formula; symmetry; system; theory; remark; surface energy [J/m2]
Ge2BiSbTe5; #8; (010) slab, 9.1-Å-thick slab; DFT-LDA; doubtful: it includes the strain energy of another functional's geometry; 0.28
LaCuOTe; P4/nmm; (100) surface, 8.3 Å film; SevenNet-l3i5 (machine-learned potential); -; 0.54
WMo; Cmmm; (100) surface, 6.3 Å film; PET-MAD-S 1.6 (machine-learned potential); -; 3.80
HfZrO4; #59; (010) slab, 3.6-Å-thick slab; PET-MAD-S 1.6 (machine-learned potential); -; 1.10